Zr2V3Ir in P63/mmc, neutral V-on-Ir antisite, 36-atom cell, from the pure elements by HSE06 hybrid DFT (remark: doubtful: it includes the strain energy of another functional's geometry) → energy of formation 2.99 eV
NiZnAs in F-43m, neutral nickel on the arsenic site, 24-atom cell, from the pure elements by HSE06 hybrid DFT (remark: doubtful: it includes the strain energy of another functional's geometry) → energy of formation 2.04 eV